Calculated properties

## amorphous Ga2O3, O atom (bonded to 3 Ga; 2.88 Å from the defect) at interstitial H (charge -1; as a hydroxyl; nearest metals Ga at 2.5 Å, Ga at 2.6 Å, Ga at 2.9 Å, Ga at 3.2 Å and Ga at 3.2 Å)
LAK on r2SCAN geometries results
remark: such values missed their lab check; a learned potential made the glass; it may ionize in a larger cell; metals trap two of the electrons
¹⁷O C_Q: 4.65 MHz

## ScCl3⁻ formation by DEA to ScCl3·THF with loss of THF in the gas phase, thf: tetrahydrofuran
PBE0-D3(BJ)//ωB97X-D3(BJ) results
remark: not checked against measurements
thermochemical reaction threshold ΔE(0 K): -0.24 eV

## diffusive transport of magnesium along the Al(111)/TiN(111) coincidence interface (TiN terminated by Ti), matched at 13:12 surface cells, rotated by 16.1°, TiN strained by -1.7% and -1.7%
PBEsol results
remark: the same calculation in r2SCAN missed its lab check; an idealized interface
diffusion activation energy along [-101], including any defect formation: 1.16 eV
diffusion activation energy along [1-21], including any defect formation: 1.16 eV
activation energy in the easiest direction minus the bulk value: -0.17 eV
segregation-corrected activation energy difference, Q_gb + E_seg − Q_bulk (easiest direction): -0.33 eV

## bare Si(111), with adatoms and rest atoms (2×2), one impact of a neutral 50 eV Ar atom, incident along the normal, on a line that passes 1.28 Å from Si 1.3 Å below the top and 1.35 Å from Si 1.8 Å below the top, slab at 0 K
r2SCAN molecular dynamics results
remark: one trajectory, not a mean
kinetic energy of the retained atoms at the end of the 532 fs run: 6.70 eV
change in potential energy ΔU at the end of the trajectory, t = 532 fs: 18.90 eV
energy lost to the surrounding solid (modeled as damping) by the end of the simulation at 532 fs: 24.38 eV

## N replacing O near the interface of an amorphous HfO2 layer on amorphous InGaZn4O7, 1.9 Å into the amorphous InGaZn4O7 from interface 2, at a site bonded to 1 Ga + 1 In + 2 Zn
HSE06 results
remark: one site in one model; a metastable level; includes a wider rearrangement of the stack; not converged with the cell's size; this method missed its lab check; includes rebonding
1D configuration coordinate offset ΔQ, charge states +2/+1: 9.3 amu^½ Å

## amorphous In-Ga-Zn-O (In:Ga:Zn = 4:1:1), O atom (bonded to 2 Ga and 1 Zn; 4.00 Å from the defect) at an O vacancy (charge 0; the missing O was bonded to 2 In, 1 Ga and 1 Zn; nearest metals Zn at 1.7 Å, Ga at 1.7 Å, In at 2.4 Å, In at 2.4 Å and Ga at 3.3 Å)
LAK on r2SCAN geometries results
remark: such values missed their lab check; a learned potential made the glass
¹⁷O C_Q: 4.72 MHz

## bare C54-TiSi2(001), surface Ti atom (bonded to 8 Si, and to F of the adsorbate; 0.1 Å above the adsorbate-free surface's top heavy atom; one of 3 alike) beside reacted TaF5 (split into F4Ta (on Si and Ti) and F (on Ti)), coverage 0.64 per nm²
PBEsol ΔSCF on r2SCAN+rVV10 geometries results
remark: its lab check passed, but had no case like this; the thin slab distorts; the surface is metastable, as it has a lower form; other products may be lower
Ti 2p3/2 BE shift from the substrate signal: 0.76 eV

## amorphous oxide of Ga and Zn in the atomic ratio 1:2, O atom (bonded to 1 Ga and 2 Zn; 2.84 Å from the defect) at an O vacancy holding one H (charge +1; as H on metal; the missing O was bonded to 2 Ga and 1 Zn; nearest metals Ga at 2.1 Å, Zn at 2.3 Å, Ga at 2.4 Å, Ga at 3.0 Å and Zn at 3.2 Å)
LAK on r2SCAN geometries results
remark: such values missed their lab check; a learned potential made the glass; includes a lasting rearrangement of the glass
¹⁷O C_Q: 3.95 MHz

## amorphous In-Ga-Zn oxide (In:Ga:Zn = 2:3:1), Ga atom (bonded to 4 O; to 5 O without the defect; 3.86 Å from the defect) at interstitial H (charge -1; as a hydroxyl; nearest metals Ga at 2.3 Å, Ga at 2.3 Å, Ga at 2.7 Å, In at 2.8 Å and In at 2.9 Å)
HSE06 on r2SCAN geometries results
remark: such values missed their lab check; a learned potential made the glass; metals trap two of the electrons, and in HSE06 such forms are almost never as stable as charge +1
⁷¹Ga NMR quadrupolar coupling parameter C_Q: 12.6 MHz

## the aqueous cleavage of the Si-H bond of Si(SiH3)3-H (a cluster model of silicon) by F⁻, 6 further explicit waters, etchant at 1 mol/L, associative path
PBE0-D3(BJ)/SMD//B3LYP-D4 results
remark: this method missed its lab check; the change with temperature is unreliable
decadic logarithm of the Eyring–Polanyi rate per bond in s⁻¹ at 80 °C with etchant at 1 mol dm⁻³: -5.1

## H-covered 2×2 InN(0001) with adsorbed N adatoms, reaction AlCl3(g) + H* → AlCl2* + HCl(g) (exchange with a surface group; the molecule's Cl atom bonds to the surface group's H atom, and the rest of the molecule stays on the surface) at a surface N adatom, 1.30 nm² cell
RPBE//r2SCAN+rVV10 results
remark: not checked against measurements
adsorption energy before reaction (negative if bound): -2.00 eV
reaction energy from separated reactants to separated products: 0.63 eV
energy of reaction from isolated reactants to adsorbed products, before any product desorbs: 0.58 eV
energy needed to release the adsorbed product into the gas phase: 0.05 eV

## S-modified Mo(100) (10.1 S nm⁻² added to the bare surface), recoil ejection of S from the surface, kick along the outward normal to the S atom, which has 4 S-Mo bonds to the surface and is outermost, 0.79 nm² cell at 0 K
PBEsol on r2SCAN geometries results
remark: the same calculation in r2SCAN missed its lab check on differences between elements' cohesive energies
energy cost of removing a neutral sulfur atom with all atomic positions fixed: 6.10 eV